Computed values

interstitial H near the interface between nitrided SiO2 and the polar faces of 4H-SiC, 4.9 Å into the 4H-SiC from interface 1, the Si face, (0001), of 4H-SiC against nitrided SiO2, bonded to 1 C + 1 Si at charge +1, bonded to 2 Si at charge -1; HISS (remark: one site in one model; a metastable level in HSE06; its depth differs with its charge; the same calculation in HSE06 missed its lab check); 0/-1 CTL referenced to the 4H-SiC VBM: 1.46 eV